Simulation summary

| Compound | Symmetry | System | expt. | Theory | Remark | Result |
|---|---|---|---|---|---|---|
| orthorhombic CaO3Ti | Pnma | - | smallest direct gap = 3.5 eV (orthorhombic perovskite, Gamma-Gamma, approximate) | HSE06 | - | calculated least direct gap 3.92 eV |
| AgTa2O6 | Pbcn | - | - | HSE06 | - | calculated band gap 2.21 eV |
| trigonal O12Pr2Te3 | P-3m1 | - | - | r2SCAN | - | shear modulus 61 GPa; Young's modulus 155 GPa |
| hexagonal LiNiSn(11-20) surface | P6_3/mmc | - | - | r2SCAN | - | adsorption energy of whole H2 in r2SCAN -0.10 eV |
| CrNbMo2O10 | Pmc21 | - | - | r2SCAN+U | - | energy of formation -2.26 eV per atom |
| monoclinic InMnO6Sm2 | P2_1/c | - | - | r2SCAN+U | - | density 7.40 g/cm³; energy above competing phases 34 meV/atom |
| Be3WN4 | P63mc | - | - | r2SCAN+rVV10 | - | energy of formation -1.02 eV per atom |
| orthorhombic KLa4O4Te3Tl | Cmmm | - | - | r2SCAN, from the elastic constants | - | longitudinal sound speed of a polycrystal 3.27 km/s; shear sound speed of a polycrystal 1.76 km/s; Debye temperature from the elastic constants 182 K |
| orthorhombic Rh4VZn5 | Cmmm | - | - | r2SCAN | - | energy of formation -0.45 eV per atom |
| tetragonal RaS5Si2 | I-42d | - | - | HSE06 | - | calculated least direct gap 4.01 eV; calculated band gap with spin-orbit coupling 4.00 eV |
| K2Ba2Te3 | I213 | - | - | r2SCAN+rVV10 | - | volume 39.6 Å³ per atom |
| hexagonal FeMoP | P-62m | - | - | r2SCAN | - | energy of formation -0.43 eV per atom |
| monoclinic NiTe4Ti2(100) surface | P2/c | slab: large | - | r2SCAN | - | adsorption energy of H by r2SCAN 0.48 eV; adsorption energy of OH by r2SCAN 0.38 eV; adsorption energy of H less that of OH by r2SCAN 0.10 eV |
| orthorhombic O26Sr23 | Pmmm | - | - | r2SCAN | - | volume 17.4 Å³ per atom |
| MgO | - | silver at an interstitial site | - | the study of a defect (r2SCAN, against HSE06's band edges) | - | defect's formation energy in mid-gap, under the growth that favours it 9.95 eV; mid-gap cost of interstitial Ag from its element 9.95 eV |
| trigonal Cu3LiPt5 | P-31m | - | - | r2SCAN | - | bulk modulus 201 GPa |
| trigonal Cd3I6Sb2 | P-3m1 | - | - | r2SCAN+rVV10 | - | energy of formation -0.56 eV per atom |
| tetragonal Cu7Ga8Se16 | P-4 | - | - | RPBE | relaxed again to a volume 10% larger than its try's | adsorption energy of OH by RPBE 0.35 eV |
| orthorhombic CdGa3GeY2 | Cmmm | - | - | r2SCAN | - | energy of formation -0.51 eV per atom |
| tetragonal N2PoZr2 | I4/mmm | - | - | r2SCAN | - | energy of formation -1.49 eV per atom |
| monoclinic La2O6Se | C2/c | - | - | HSE06, of the electrons alone, at long wavelengths | - | birefringence 0.055; refractive index 1.897 |
| monoclinic CLa48Ni15 | Cm | no spin | - | r2SCAN | - | energy of formation -0.15 eV per atom |
| Ba2ZnSF4 | Amm2 | - | - | HSE06 | - | calculated band gap 4.44 eV |
| tetragonal BiFeO4(100) surface | I4_1md | - | - | r2SCAN+U+rVV10 | may be polar | surface energy 1.09 J/m² |
| Ti5Re4Hg3 | P4/mmm | - | - | r2SCAN+rVV10 | - | net moment 0.00 μB per atom |
| MgCd2Se2S | Cmc21 | (110) surface | - | r2SCAN+rVV10 | - | surface energy 0.51 J/m² |
| monoclinic N8Sc5Ta2 | C2/m | - | - | r2SCAN | - | shear modulus 154 GPa; Young's modulus 370 GPa |
| monoclinic Al3CuN5P | P2_1 | - | - | DD-r2SCANH with spin-orbit coupling | - | excess of the least direct gap over the band gap by DD-r2SCANH 0.25 eV |
| tetragonal Mg4O7Zn3 | I4/mmm | hydrogen at an interstitial site | - | the study of a defect (r2SCAN, against HSE06's band edges) | - | defect's formation energy in mid-gap, under the growth that favours it 1.74 eV |
| cubic Pd2Y | Fd-3m | - | - | r2SCAN | - | volume 18.7 Å³ per atom |
| monoclinic MgP2Se6Zn(13-1) surface | P2_1 | - | - | r2SCAN+rVV10 | - | surface energy 0.34 J/m² |
| rhombohedral AlCuP2Se6 | R3 | - | - | r2SCAN | - | density 4.29 g/cm³; energy above competing phases -6 meV/atom; cohesive energy 3.31 eV/atom |